DFT results

[DFT (r2SCAN)] SnAlNb₆ [Amm2] (remark: metallic, and in good metals electrons carry most of the heat): Pugh ratio (K/G) = 2.43, longitudinal wave velocity = 5.65 km s⁻¹, S-wave velocity VS = 2.91 km s⁻¹, mean sound speed = 3.26 km s⁻¹, Debye temperature = 370 K, minimum lattice thermal conductivity κ_min = 0.93 W/(m K)
[r²SCAN+U] La2MnAlO6 [P4/mmm] (remark: metallic, and in good metals electrons carry most of the heat): Pugh ratio (K/G) = 1.82, longitudinal wave velocity = 7.21 km s⁻¹, S-wave velocity VS = 4.06 km s⁻¹, mean sound speed = 4.51 km s⁻¹, Debye temperature = 597 K, minimum lattice thermal conductivity κ_min = 1.7 W/(m K)
[r²SCAN+rVV10] sudovikovite (PtSe₂): Pugh ratio (K/G) = 1.50, longitudinal wave velocity = 3.06 km s⁻¹, S-wave velocity VS = 1.82 km s⁻¹, mean sound speed = 2.01 km s⁻¹, Debye temperature = 216 K, minimum lattice thermal conductivity κ_min = 0.49 W/(m K)
[DFT (r2SCAN)] Pd₅La₂Si₂ [P4/mmm] (remark: metallic, and in good metals electrons carry most of the heat): Pugh ratio (K/G) = 2.90, longitudinal wave velocity = 4.51 km s⁻¹, S-wave velocity VS = 2.19 km s⁻¹, mean sound speed = 2.46 km s⁻¹, Debye temperature = 277 K, minimum lattice thermal conductivity κ_min = 0.71 W/(m K)
[r²SCAN+rVV10] InBiS [Pnma]: Pugh ratio (K/G) = 1.76, longitudinal wave velocity = 2.84 km s⁻¹, S-wave velocity VS = 1.62 km s⁻¹, mean sound speed = 1.80 km s⁻¹, Debye temperature = 175 K, minimum lattice thermal conductivity κ_min = 0.36 W/(m K)
[r²SCAN+U] WYO₄ [C2]: Pugh ratio (K/G) = 2.17, longitudinal wave velocity = 5.88 km s⁻¹, S-wave velocity VS = 3.14 km s⁻¹, mean sound speed = 3.51 km s⁻¹, Debye temperature = 454 K, minimum lattice thermal conductivity κ_min = 1.3 W/(m K)
[DFT (r2SCAN)] SnLa₂O₅ [Pbam]: Pugh ratio (K/G) = 2.32, longitudinal wave velocity = 5.90 km s⁻¹, S-wave velocity VS = 3.09 km s⁻¹, mean sound speed = 3.45 km s⁻¹, Debye temperature = 430 K, minimum lattice thermal conductivity κ_min = 1.2 W/(m K)
[DFT (r2SCAN)] CdRb₂O₂ [Pbcn]: Pugh ratio (K/G) = 3.04, longitudinal wave velocity = 3.54 km s⁻¹, S-wave velocity VS = 1.70 km s⁻¹, mean sound speed = 1.91 km s⁻¹, Debye temperature = 205 K, minimum lattice thermal conductivity κ_min = 0.50 W/(m K)
[DFT (r2SCAN)] Au₂Ag₃Ca₂ [C2/m] (remark: metallic, and in good metals electrons carry most of the heat): Pugh ratio (K/G) = 3.20, longitudinal wave velocity = 3.29 km s⁻¹, S-wave velocity VS = 1.55 km s⁻¹, mean sound speed = 1.74 km s⁻¹, Debye temperature = 186 K, minimum lattice thermal conductivity κ_min = 0.46 W/(m K)
[DFT (r2SCAN)] RuTi₂Sc [Immm] (remark: metallic, and in good metals electrons carry most of the heat): Pugh ratio (K/G) = 1.77, longitudinal wave velocity = 6.16 km s⁻¹, S-wave velocity VS = 3.50 km s⁻¹, mean sound speed = 3.89 km s⁻¹, Debye temperature = 448 K, minimum lattice thermal conductivity κ_min = 1.1 W/(m K)
[r²SCAN+U] orthorhombic CrYO₃: Pugh ratio (K/G) = 1.95, longitudinal wave velocity = 7.79 km s⁻¹, S-wave velocity VS = 4.30 km s⁻¹, mean sound speed = 4.79 km s⁻¹, Debye temperature = 643 K, minimum lattice thermal conductivity κ_min = 1.8 W/(m K)
[r²SCAN+rVV10] C₄H₆FKN₂O₆S [P-1]: Pugh ratio (K/G) = 2.56, longitudinal wave velocity = 4.05 km s⁻¹, S-wave velocity VS = 2.05 km s⁻¹, mean sound speed = 2.30 km s⁻¹, Debye temperature = 317 K, minimum lattice thermal conductivity κ_min = 0.97 W/(m K)
[r²SCAN+rVV10] rocksalt HgTe [Fm-3m] (remark: metallic, and in good metals electrons carry most of the heat): Pugh ratio (K/G) = 3.05, longitudinal wave velocity = 2.92 km s⁻¹, S-wave velocity VS = 1.39 km s⁻¹, mean sound speed = 1.57 km s⁻¹, Debye temperature = 155 K, minimum lattice thermal conductivity κ_min = 0.35 W/(m K) [experiment: HgTe (F-43m): longitudinal speed of sound 2.76 km/s (298 K); HgTe (sphalerite, F-43m): Debye temperature 141 K]
[DFT (r2SCAN)] YNi3Si3 [I4/mmm] (remark: metallic, and in good metals electrons carry most of the heat): Pugh ratio (K/G) = 2.03, longitudinal wave velocity = 6.65 km s⁻¹, S-wave velocity VS = 3.62 km s⁻¹, mean sound speed = 4.04 km s⁻¹, Debye temperature = 504 K, minimum lattice thermal conductivity κ_min = 1.4 W/(m K)
[DFT (r2SCAN)] AlInHf₄C₂ [P-3m1] (remark: metallic, and in good metals electrons carry most of the heat): Pugh ratio (K/G) = 1.32, longitudinal wave velocity = 5.16 km s⁻¹, S-wave velocity VS = 3.17 km s⁻¹, mean sound speed = 3.50 km s⁻¹, Debye temperature = 404 K, minimum lattice thermal conductivity κ_min = 0.96 W/(m K)
[DFT (r2SCAN)] Al₂NiMg [Cmcm] (remark: metallic, and in good metals electrons carry most of the heat): Pugh ratio (K/G) = 1.87, longitudinal wave velocity = 6.64 km s⁻¹, S-wave velocity VS = 3.71 km s⁻¹, mean sound speed = 4.13 km s⁻¹, Debye temperature = 492 K, minimum lattice thermal conductivity κ_min = 1.3 W/(m K)